At the RPBE//rev-vdW-DF2 level, N<sub>2</sub>H<sub>4</sub>* dissociation to 2 NH<sub>2</sub>* on the Mo(321) surface covered with 9.0 CO per nm² (periodic surface cell of 1.11 square nanometres) (remark: the layer rearranges into a lower form than its reference; the layer has a lower arrangement that the search missed; counts from the reactant's rearranged layer; the search may have missed a lower arrangement of the layer) shows an E<sub>TS</sub> − E<sub>IS</sub>, with the adsorbed reactant as initial state of 0.39 eV. According to rev-vdW-DF2, the reaction Ru(dmpd)2* → Ru(CH3C(CH)CHC(CH2)CH3)(dmpd)* + H* on Ru(0001) precovered with 5.0 O per nm² (1.59 nm² cell, dmpd: 2,4-dimethylpentadienyl) (remark: this method missed its lab check on clean surfaces' barriers) has an E<sub>TS</sub> − E<sub>IS</sub>, with the adsorbed reactant as initial state of 0.28 eV and a change in apparent activation energy relative to the clean surface, both measured from the gas phase of 0.23 eV. At the optB88-vdW//rev-vdW-DF2 level, the elementary step CH<sub>2</sub>OH* + * → HCHO* + H* on Ir(100) (remark: the same calculation in rev-vdW-DF2 missed its lab check) shows an E<sub>TS</sub> − E<sub>IS</sub>, with the adsorbed reactant as initial state of 0.58 eV. At the rev-vdW-DF2 level, the surface reaction N<sub>2</sub>O(ads) → NO(ads) + N(ads) on Cp-covered Rh(111) (1.9 Cp nm⁻²) (periodic surface cell of 1.57 square nanometres) (remark: this method missed its lab check on clean surfaces' barriers) shows an E<sub>TS</sub> − E<sub>IS</sub>, with the adsorbed reactant as initial state of 0.34 eV, an E<sub>TS</sub> − E(separately adsorbed products) of 2.18 eV and an E<sub>TS</sub> − E(gas-phase reactant) of -0.42 eV.